Simulation summary

| crystal | system | theory | remark | s-orbital spin population in the atom's PAW sphere [electrons] | l = 1 projected spin population in the atom's PAW augmentation sphere [electrons] | n_d↑ − n_d↓ in the atom's PAW sphere [electrons] |
|---|---|---|---|---|---|---|
| a-InGaZnO4 at a low density of 5.53 g/cm³ | Zn atom (neighbours O at 1.94, 2.04 and 2.06 Å; nearest metal Ga at 2.76 Å; 1.94 Å from the defect) at an O vacancy (charge +1; the missing O was bonded to 1 Ga and 2 Zn; nearest metals Ga at 1.6 Å, Zn at 1.9 Å, Ga at 3.0 Å, Zn at 3.2 Å and Ga at 3.7 Å) | HSE06 on r2SCAN geometries | a learned potential made the glass; this form is never the stable one in HSE06 | 0.075 | 0.058 | 0.003 |